DFT results

compound	theory	remark	E$_{GB}$ [J m⁻²]	areal excess volume [angstrom]
the (10-11)[1-210] symmetric tilt grain boundary in hcp Os	r2SCAN	this method missed its lab check	0.77	0.07